Computed values

compound	space group	case	functional	remark	result
CdAlSiN3	P21	(100) plane strained biaxially by -3%	SevenNet-0 (machine-learned potential)	-	strain energy 21.53 meV/atom; average of the two in-plane principal stresses (tension taken as positive) -9.943 GPa
SrAgO2	C2/m	+2.4% [001] uniaxial strain	r²SCAN	-	strain energy 2.414 meV/atom; axial stress under uniaxial loading (tensile positive) 2.090 GPa
MgY3N	Pm-3m	(001) plane strained biaxially by -1.5%	optB86b-vdW	-	strain energy 5.246 meV/atom; average of the two in-plane principal stresses (tension taken as positive) -2.495 GPa
CsAuZnSe2	Cmme	shear strain of +3.38% between the [001] and [100] directions	AM05	-	strain energy 1.347 meV/atom; shearing stress (τ) 0.439 GPa
eta-AuSn4	Ccce	+1.5% uniaxial strain along [100]	GGA-PBEsol	doubtful	strain energy 0.788 meV/atom
SnSi6C	P-42m	(001) plane strained biaxially by +1.2%	GGA-PBEsol	-	strain energy 2.475 meV/atom; average of the two in-plane principal stresses (tension taken as positive) 1.704 GPa
chalcopyrite zinc tin arsenide	I-42d	-0.8% [001] uniaxial strain	GGA-PBEsol	-	strain energy 0.264 meV/atom; axial stress under uniaxial loading (tensile positive) -0.436 GPa
CaPd2AsP3	Imm2	+1.2% biaxial strain in the (001) plane	r²SCAN	-	strain energy 3.419 meV/atom; average of the two in-plane principal stresses (tension taken as positive) 2.250 GPa
B4 magnesium selenide	-	+1.5% [1-100] uniaxial strain	PET-OMat-S+D3(BJ) (machine-learned potential)	-	strain energy 0.704 meV/atom; axial stress under uniaxial loading (tensile positive) 0.606 GPa
CdZnSeTe	R3m	(10-10) plane strained biaxially by -0.8%	r²SCAN	-	strain energy 1.103 meV/atom; average of the two in-plane principal stresses (tension taken as positive) -0.674 GPa
cubic dicalcium stannide	Fm-3m	+2% [001] uniaxial strain	TM	-	strain energy 2.507 meV/atom; axial stress under uniaxial loading (tensile positive) 1.268 GPa
Sr2PtH4	I4/mmm	+2% biaxial strain in (001), no Poisson relaxation	vdW-DF3-opt1	-	strain energy 3.633 meV/atom; average of the two in-plane principal stresses (tension taken as positive) 2.157 GPa
MoW3	Immm	(010) plane strained biaxially by -2%	EAM (force field)	-	strain energy 22.46 meV/atom; average of the two in-plane principal stresses (tension taken as positive) -11.76 GPa
ditungsten nitride	P63/mmc	(0001) plane strained biaxially by -0.8%	PET-OMAD-S (machine-learned potential)	-	strain energy 2.646 meV/atom; average of the two in-plane principal stresses (tension taken as positive) -4.547 GPa
cassiterite (tin dioxide)	-	(100) plane strained biaxially by +1%	GGA-PBEsol	-	strain energy 1.830 meV/atom; average of the two in-plane principal stresses (tension taken as positive) 2.540 GPa
MgZn4O5	I4/mmm	(100) plane strained biaxially by +1.5%	PET-OMAD-S (machine-learned potential)	-	strain energy 4.202 meV/atom; average of the two in-plane principal stresses (tension taken as positive) 4.569 GPa
AlN	F-43m	-3% uniaxial strain along [110]	r2SCAN+rVV10	-	strain energy 10.64 meV/atom; axial stress under uniaxial loading (tensile positive) -11.17 GPa
CdHg3Te4	I-42m	shear strain of +6.75% between the [001] and [110] directions	r²SCAN	-	strain energy 10.00 meV/atom; shearing stress (τ) 1.351 GPa
YGaCO	R-3m	-3% [1-100] uniaxial strain	GGA-PBEsol	-	strain energy 10.56 meV/atom; axial stress under uniaxial loading (tensile positive) -8.425 GPa
GaAlP2	P-4m2	+4.5% shear strain between [100] and [001]	LDA	-	strain energy 8.188 meV/atom; shearing stress (τ) 2.929 GPa
Y3Rh2Ag	P4/mmm	(001) plane strained biaxially by -1.5%	PET-OMAD-S (machine-learned potential)	-	strain energy 3.630 meV/atom; average of the two in-plane principal stresses (tension taken as positive) -1.884 GPa
BiSbV2O8	P2	+4.5% biaxial strain in (100), no Poisson relaxation	r²SCAN	-	strain energy 12.09 meV/atom; average of the two in-plane principal stresses (tension taken as positive) 2.449 GPa
NaAg3ZrSe4	P-43m	+2% biaxial strain in (111), no Poisson relaxation	GGA-PBEsol	-	strain energy 4.928 meV/atom; average of the two in-plane principal stresses (tension taken as positive) 1.413 GPa
CuAuSn	I4/mmm	+1.5% biaxial strain in the (001) plane	LDA	doubtful	strain energy 2.379 meV/atom